- monoclinic NbHfNa₃Si₃O₁₂ in No. 9: r2SCAN+rVV10 calculated density 3.97 g/cm^3, signed distance to the hull of all other phases (positive above) 34 meV/atom, cohesive energy per atom 6.24 eV per atom
- Ga2AlN3 in Imm2: DFT-r2SCAN electronic contribution to the dielectric constant from r2SCAN 5.00
- cubic BeRu₂Nb(211) in No. 225: DFT-r2SCAN surface energy 2.8 J m-2
- Sm2ErGa2 in P4/mbm, (111) surface: DFT-r2SCAN surface energy 1.3 J m-2
- LaOS in Cmce, (310) surface: DFT-r2SCAN surface energy 0.8 J m-2
- hexagonal Co₇W in No. 187, hydrogen in an interstitial position (Hᵢ): DFT-r2SCAN binding energy for single-H insertion -0.05 eV, partial atomic volume of a single added H atom 1.6 Å3, change in total magnetization of the cell upon insertion of one H atom -0.56 μB, drop in the cell's total magnetization with one H atom added 0.56 μB
- triclinic Mn₅Na₃Ge₆O₂₀ in No. 2: r2SCAN+U calculated E_gap 0.8 eV
- orthorhombic GaCu₂La₂ in No. 71: DFT-r2SCAN heat of formation -0.3 eV per atom
- orthorhombic In₅Pt₂Ba in No. 71: DFT-r2SCAN bulk elastic modulus 68 GPa
- hexagonal Sn₄Zr₅(0001) in No. 193: DFT-r2SCAN work function 3.7 eV
- hexagonal InScS₂ in No. 194: DFT-HSE06 calculated E_gap 0.9 eV
- orthorhombic Nb₂Sr₃O₇ in No. 63: DFT-HSE06 calculated E_gap 0.0 eV
- trigonal La₂SF₄ in No. 164: DFT-HSE06 average volume per atom 22 Å3/atom
- rhombohedral Al₇Ag₂Ca₃(101̄1) in No. 166: RPBE (remark: on (10−11), next to Al and Ca, at a higher saddle than the lowest, with the bond at 2.00 Å) RPBE energy of the N₂ dissociation transition state relative to the gas-phase molecule and clean surface 0.742 eV
- VCd8GaSn4Ge2P16 in I-4, no spin: r2SCANh calculated density 4.66 g/cm^3
- tetragonal TiCaLi₂O₄ in No. 121: r2SCAN+rVV10 G 38 GPa, E 100 GPa